Simulation summary

Calculations on Fe2CoIr6 (P-31m) with HSE06 yield a volume per atom of 13.6 A^3/atom.
With PET-MAD-S 1.6 (machine-learned potential), we obtain for rhombohedral Ba4N2HCl (R-3m) a volume per atom of 25.9 A^3/atom.
Calculations on cubic Ba2NaIn (Fm-3m) with r2SCAN yield a volume per atom of 41.9 A^3/atom.
With PBEsol, we obtain for trigonal InB3P3As (P3m1) a volume per atom of 15.2 A^3/atom.
With r²SCAN+D4, we obtain for rhombohedral K4ZnSb2 (R-3m) a volume per atom of 42.3 A^3/atom.
Calculations on tetragonal Lu2ZrP3 (I4/mmm) with r²SCAN+SOC yield a volume per atom of 19.9 A^3/atom.
With optPBE-vdW, we obtain for tetragonal CaTiPt2Ge (I-4m2) a volume per atom of 19.5 A^3/atom.
Calculations on half-Heusler LiZnAs (F-43m) (-2% uniaxial strain along [110]) with r2SCAN yield a volume per atom of 17.0 A^3/atom.